GGA-PBE gives lithium niobate-type ZnGeO$_3$ (+1% biaxial strain parallel to (10$\bar{1}$0)) a c-axis length of 13.41 Å, a mass density of 6.136 g cm⁻³, a mean nearest-neighbour distance of 1.927 Å, a shortest bond length from O to its first coordination sphere of 1.903 Å, a longest O–neighbour distance in the first coordination sphere of 2.022 Å and a (10$\bar{1}$0) out-of-plane strain of -0.690 %.

MACE-MPA-0 (machine-learned potential) predicts that tetragonal ScMn$_5$Sn$_2$C$_2$ (space group I4/mmm, tetragonal) has a bulk modulus B of 96 GPa.

GGA-PBEsol predicts that tetragonal Ga$_2$AlP$_3$ (space group I$\bar{4}$m2, tetragonal) (uniaxially strained by +1% along [100]) has a strain energy of 0.778 meV/atom and an applied uniaxial stress (σ > 0 for tension) of 1.310 GPa.

GGA-PBEsol gives AlBN2 (space group P3m1) a calculated E$_g$ of 4.1 eV.

GGA-PBEsol predicts that trigonal Cu$_4$AlGa$_3$O$_8$ (space group P$\bar{3}$m1, trigonal) has a calculated E$_g$ of 0.8 eV.

EAM (force field) predicts that rhombohedral WCuAl$_{10}$ (space group R$\bar{3}$, rhombohedral) has an elastic stiffness constant C$_{44}$ of 21.59 GPa, a Poisson's ratio from the Hill-averaged bulk and shear moduli of 0.359, a longitudinal sound speed in the polycrystalline material of 5.379 km/s, a polycrystalline transverse sound velocity of 2.525 km/s and a Debye temperature from elastic constants of 332.7 K.

optB88-vdW predicts that tetragonal Sr$_2$TiSnO$_6$ (space group I4/m, tetragonal) (-1.2% biaxial strain parallel to (001)) has a strain energy of 3.224 meV/atom and a mean in-plane stress σ$_∥$ (positive = tensile) of -3.374 GPa.

GGA-PBE gives orthorhombic YFeGe$_3$ (space group Cmmm, orthorhombic) a lattice parameter a of 4.170 Å, a b of 21.55 Å and a c-axis length of 4.139 Å.